We ran HSE06@PBE on Hf3Ge3N8 (space group R3) and found that its calculated smallest direct gap is 2.322 eV.
We ran r2SCAN0 on monoclinic ordered WS₁.₂₅Se₀.₇₅ (space group Pm, monoclinic) (18% unlike-species pairs, Pm ordering) and found that its calculated smallest direct gap is 2.503 eV.
We ran DFT-r2SCAN on ScAlIn2O6 (space group R3) (-4.5% uniaxial strain along [0001]) and found that its calculated smallest direct gap is 3.230 eV.
When hexagonal germanium dioxide is calculated with GLLB-SC, the calculated smallest direct gap is 6.314 eV. In the lab, it shows a band gap of 6.6 eV (hexagonal, quartz type).